Computed values

crystal & space group & case & method & remark & result \\
\hline
Ga$_{7}$AlAs$_{8}$ & F-43m, No. 216 & fluorine on the arsenic site, an ordered alloy, on the 16e site with 1 Al + 3 Ga neighbours at a mean 2.45 Å, with the pure elements as reservoirs & HSE06 & not checked against measurements & defect formation energy at mid-gap -1.12 eV; most stable charge state with the Fermi level at midgap 0.00 e; energy of formation for net charge +2 with the electron chemical potential at the VBM -2.44 eV; energy of formation for net charge 0 with the electron chemical potential at the VBM -1.12 eV \\
α-cristobalite SiO2(101) with 4.9 single silanols per nm² & - & C atom (in a molecule with no bond to the surface; bonded to 2 H, O and C; one of 3 alike) of intact adsorbed B(OEt)3, coverage 0.61 per nm² & HSE06 ΔSCF on r2SCAN+rVV10 geometries & its lab check passed, but had no case like this & C 1s core ionization energy (relative to the vacuum level of the surface with no adsorbate, calibrated using one experimental peak) 292.51 eV \\
the reaction Si3H8* → SiH3SiH2SiH2* + H* on Si-terminated CoSi2(111) precovered with 9.0 Cl per nm² & - & 1.12 nm² cell & optB88-vdW//rev-vdW-DF2 & not checked against measurements; the surface itself rearranges; the layer rearranges into a higher form than its reference, and a lower one may exist; may include a further rebuilding of the surface & reaction energy for separately adsorbed reactants and products 0.56 eV \\
amorphous Ga-Zn oxide (Ga:Zn = 5:1) & - & O atom (neighbours Ga at 1.77 Å (which has 4 O), Ga at 1.79 Å (5 O)), defect-free, quenched sample 1, 1 eV broadening, energy scale calibrated to ZnO's measured peak & LAK with a full core hole on r2SCAN geometries & such values missed their lab check; a learned potential made the glass & leading-edge position of the O K-edge XAS at σ$_{abs}$ = 0.25 Mb 531.66 eV; center of mass of the O K-edge XAS spectrum between 528 and 548 eV 538.52 eV; photon energy of the 1st of 2 absorption maxima at the oxygen K edge 533.9 eV; energy position of oxygen K-edge XANES peak 2 of 2 537.3 eV \\
HfSiO4 & I41/amd & Pd on Si's site & G₀W₀@r2SCAN + r2SCAN relaxation energies & less sure for a partly filled d or f shell; the host's gap may be too narrow; not converged with the cell's size; not checked against measurements & (+/0) defect level above the top of the valence band 1.73 eV; (0/-) defect level above the top of the valence band 2.78 eV; (-/2-) defect level above the top of the valence band 4.22 eV; (2-/3-) defect level above the top of the valence band 5.47 eV \\
dinickel silicide & Pnma, No. 62 & Ca in solid solution, rich limits set by the pure elements or spontaneous vacancies, ignoring other compounds & PBEsol on r2SCAN geometries & the same calculation in r2SCAN missed its lab check; this route is in doubt & equilibrium activation energy for diffusion by the Ni vacancy mechanism, relative to its most stable site (Ni-rich limit) 4.20 eV; Q (V_Ni mechanism, equilibrium, Si-rich, from the most stable site) 1.56 eV \\
HMe-amd adsorbed on Al/Cu-terminated θ-CuAl2(101) & - & HMe-amd: N,N'-dimethylacetamidine & RPBE//rev-vdW-DF2 & the same calculation in rev-vdW-DF2 missed its lab check & chemisorption or physisorption energy (negative if bound) -0.50 eV; formation energy E$_{f}$ with respect to gaseous CH$_{4}$, NH$_{3}$ and H$_{2}$ 4.82 eV \\
Si(100)-(2×1) with the dangling bond of every dimer atom saturated by one H & - & O atom (in C4H10O2Sb; bonded to C and Sb; one of 2 alike) of the adsorbed product of the step Si-H* + Sb(OEt)3 → Si-Sb(OEt)2* + EtOH, coverage 0.85 per nm² & HSE06 ΔSCF on r2SCAN+rVV10 geometries & not checked against measurements; the product may have lower forms; less sure, as electrons probably drifted into a level that the hole pulls down & core-level O 1s binding-energy shift (relative to O bonded to C and Sb in gaseous Sb(OEt)3) -1.32 eV \\
PtAl2 & Fm-3m & Ca migration by the vacancy mechanism, on Al's site, paired with a vacancy of Al & r2SCAN & - & q$_{Bader}$(Ca) at the transition state 1.34 e; transition-state calcium magnetic moment 0 μ_B; defect relaxation volume in the saddle-point configuration 9.1 Å3; nearest calcium-platinum distance at the transition state 2.68 Å; nearest calcium-aluminum distance at the transition state 3.08 Å \\
CN adsorbed on Al/Co-terminated CoAl(110) precovered with 3.3 I per nm² & - & 0.91 nm² cell & rev-vdW-DF2 & - & adsorbate net charge from Bader charge analysis -1.09 e; Δφ on adsorption 0.14 eV; highest adsorbate normal-mode frequency (harmonic approximation) 1705 cm⁻¹ \\
gaseous Co(CO)2(NO)(PMe3) & - & name: dicarbonyl(nitrosyl)(trimethylphosphine)cobalt & binary-encounter-Bethe (BEB) theory on G0W0 levels//ωB97X-D3(BJ) & not checked against measurements; spin-contaminated & k$_{iz}$ (Maxwellian, T$_{e}$ = 2 eV) 9e-16 m³/s; k$_{iz}$ (Maxwellian, T$_{e}$ = 3 eV) 5.6e-15 m³/s; k$_{iz}$ (Maxwellian, T$_{e}$ = 5 eV) 3.3e-14 m³/s; k$_{iz}$ (Maxwellian, T$_{e}$ = 10 eV) 1.7e-13 m³/s \\
HfZrO4 & Pc & C on O's site next to Ti on Hf's site, polar orthorhombic phase, Hf and Zr in alternate (001) planes, charge +1, spin 1/2, on the O site with 2 Hf and 1 Zr at a mean 2.11 Å, about C1 symmetry, nucleus: Zr with 6 O at 2.03 to 2.28 Å and 1 C at 2.59 Å, 2.59 Å from the atom with the most spin & HSE06 & hardly checked against measurements for such a metal; this charge is never the stable one; the isotropic part is numerically unsure by about 3 MHz; the isotropic part lacks core polarization & isotropic ⁹¹Zr HFCC -71.4 MHz \\